First-principles data

We ran rMS-RPBEl on a sheet of ordered GeSe₀.₅Te₀.₅ and found that its effective mass of electrons is 0.10 m₀.

When monoclinic Cd₃Al₂P₄ in C2/c, #15 is calculated with DFT-PBEsol, the hole effective mass (harmonic mean over directions) is 0.245 m₀, the shear modulus (VRH average) is 25.13 GPa, the modulus of elasticity (Hill average) is 63.45 GPa, the Poisson's ratio (Voigt–Reuss–Hill average) is 0.263 and the polycrystalline longitudinal elastic wave velocity v_l is 4.204 km/s.

When orthorhombic PbSnMgTe₃ in Imm2, #44 is calculated with PET-OMat-S (machine-learned potential), the lowest zone-center optical phonon frequency (negative if imaginary) is -38.21 cm⁻¹.

We ran DFT-r2SCAN on monoclinic YbIn₂O₄ in C2/m, #12 and found that its V/N is 14.5 Å³/atom.

We ran DFT-PBEsol on hexagonal Nb₄TiC₃ in P6₃/mmc, #194 (at 8 GPa) and found that its electronic density of states near the Fermi level (within about 0.4 eV) is 0.657 states/eV per atom.

When trigonal Y₂Pt₄In₃ in P3̄m1, #164 is calculated with HLE17, the calculated E_gap is 0.00 eV.

When tetragonal W₆PtRh in P4/mmm, #123 (-2% uniaxial strain parallel to [001]) is calculated with PET-OMat-S (machine-learned potential), the ΔE vs. the undeformed cell is 2.005 meV/atom and the axial stress under uniaxial loading (tensile positive) is -1.891 GPa.

When ε-tricobalt nitride (under biaxial strain of -0.8% in the (101̄0) plane) is calculated with DFT-r2SCAN (remark: doubtful), the ΔE vs. the undeformed cell is 1.416 meV/atom and the mean in-plane stress σ_∥ (positive = tensile) is -2.977 GPa.

We ran DFT-PBEsol on tetragonal Zr₂NbGe₂ in P4/mbm, #127 and found that its bulk modulus B_0 is 154 GPa.

When rhombohedral Bi₂SSe₂ in R3m, #160 is calculated with rev-vdW-DF2, the bulk modulus B_0 is 36 GPa.

We ran BLYP+D3(BJ) on rhombohedral Cs₄CdAs₂ in R3̄m, #166 and found that its θ_D from elastic constants is 109.1 K.

We ran DFT-HSE06 on UNi2Sn in Fm-3m and found that its bulk modulus B_0 is 131 GPa.